DFT results

Zr + Ba system (two neutral atoms in free space), lowest electronic state found, relative to the separated-atom limit by scalar-relativistic ωB97M-V (remark: not checked against measurements) => interaction energy (1.4 Å apart) 59.20 eV, interaction energy (1.5 Å apart) 39.97 eV, interaction energy (1.6 Å apart) 26.94 eV, interaction energy (1.8 Å apart) 11.90 eV, interaction energy (2 Å apart) 4.621 eV, interaction energy (2.2 Å apart) 1.345 eV
a free-standing (010) film of 6 cation layers cut from non-polar orthorhombic (Pbcn) Hf0.5Zr0.5O2, indexed on a 4.9 × 5.7 × 5.2 Å cell, Hf and Zr in alternate planes, with 1 H2O taken up on each face per 26 Å² cell by one-shot HSE06 on r2SCAN+rVV10 orbitals and geometries (remark: not checked against measurements; it may have no barrier to the lower form; sensitive to the arrangement of H; only metastable; the k-mesh can miss a band edge) => electron affinity (from the bulk band edge, face with the higher vacuum level) 2.21 eV, electron affinity (from the bulk band edge, face with the lower vacuum level) 1.82 eV